formula & functional & remark & result \\
\hline
Ge$_{36}$Si$_{27}$Te$_{37}$ glass & r2SCAN with HSE06's shift & a learned potential made the glass & optical constant n at 1550 nm 4.222 \\
Si$_{0.81}$Al$_{0.1}$B$_{0.09}$O$_{0.346}$N$_{1.039}$ glass & r2SCAN+rVV10 & a learned potential made the glass & minimum thermal conductivity at room temperature (Cahill-Pohl model) 1.5 W/(m K); high-temperature minimum thermal conductivity (Cahill model) 2.3 W/(m K); speed of sound (longitudinal) 9.49 km s⁻¹; shear-wave velocity V$_{S}$ 5.46 km s⁻¹ \\
(HfO$_{2}$)$_{0.624}$(SiO$_{2}$)$_{0.317}$(Al$_{2}$O$_{3}$)$_{0.058}$ glass & r2SCAN+rVV10 & a learned potential made the glass; this method failed its lab check; its conductivities tend to be low & κ$_{AF}$ at 100 K 0.328 W/(m K); κ$_{AF}$ at 150 K 0.450 W/(m K); κ$_{AF}$ at 200 K 0.542 W/(m K); κ$_{AF}$ at 250 K 0.611 W/(m K); κ$_{AF}$ at 400 K 0.730 W/(m K); κ$_{AF}$ at 500 K 0.770 W/(m K) \\
B$_{12}$C$_{79}$H$_{9}$ glass (at.%, density 2.801 g/cm³) & r2SCAN+rVV10 & a learned potential made the glass & modulus of elasticity 522.066 GPa; average coordination number 3.651; average bond length d$_{avg}$ 1.530 Å; energy of formation from the elements 0.474 eV/atom; calculated pressure 10.730 GPa \\
an amorphous solid of 63.3% In2O3, 13.0% SnO2, 23.7% ZnO by moles & r2SCAN+rVV10 & a learned potential made the glass & minimum thermal conductivity at room temperature (Cahill-Pohl model) 0.90 W/(m K); high-temperature minimum thermal conductivity (Cahill model) 1.0 W/(m K); speed of sound (longitudinal) 4.96 km s⁻¹; shear-wave velocity V$_{S}$ 2.46 km s⁻¹ \\
(SiO$_{2}$)$_{0.684}$(B$_{2}$O$_{3}$)$_{0.191}$(P$_{2}$O$_{5}$)$_{0.125}$ glass & r2SCAN+rVV10 & a learned potential made the glass & ε$_{∞}$ 2.21; zero-frequency dielectric constant 4.04 \\
(TiO$_{2}$)$_{0.645}$(Bi$_{2}$O$_{3}$)$_{0.29}$(GeO$_{2}$)$_{0.065}$ glass & r2SCAN+rVV10 & a learned potential made the glass; this method failed its lab check; its conductivities tend to be low & Allen-Feldman thermal conductivity at room temperature 0.735 W/(m K); thermal diffusivity α at room temperature 0.315 mm²/s \\
Si$_{20}$C$_{54}$H$_{26}$ glass (at.%, density 1.998 g/cm³) & r2SCAN+rVV10 & a learned potential made the glass & harmonic phonon specific heat at 100 K 0.225 J/(g K); harmonic phonon specific heat at 150 K 0.401 J/(g K); harmonic phonon specific heat at 200 K 0.571 J/(g K); harmonic phonon specific heat at 250 K 0.728 J/(g K); harmonic phonon specific heat at room temperature 0.869 J/(g K); harmonic phonon specific heat at 400 K 1.10 J/(g K) \\
Si$_{72}$N$_{28}$ glass (at.%, density 2.377 g/cm³) & r2SCAN+rVV10 & a learned potential made the glass & mean Born effective charge (BEC) on nitrogen atoms -3.17 e; mean Born effective charge (BEC) on silicon atoms 1.23 e \\
(SiO$_{2}$)$_{0.89}$(GeO$_{2}$)$_{0.11}$ glass & r2SCAN+rVV10 & a learned potential made the glass & harmonic phonon specific heat at 100 K 0.250 J/(g K); harmonic phonon specific heat at 150 K 0.390 J/(g K); harmonic phonon specific heat at 200 K 0.508 J/(g K); harmonic phonon specific heat at 250 K 0.607 J/(g K); harmonic phonon specific heat at room temperature 0.690 J/(g K); harmonic phonon specific heat at 400 K 0.818 J/(g K) \\
amorphous Al47Hf20Zr19Si14 oxide & r2SCAN+rVV10 & a learned potential made the glass & density d 5.03 g/cc \\
Ge$_{32}$Te$_{29}$S$_{39}$ glass & r2SCAN+rVV10 & a learned potential made the glass & volumetric mass density 4.022 g/cc; modulus of elasticity 20.720 GPa; average coordination number 2.637; average bond length d$_{avg}$ 2.405 Å; energy of formation from the elements -0.146 eV/atom \\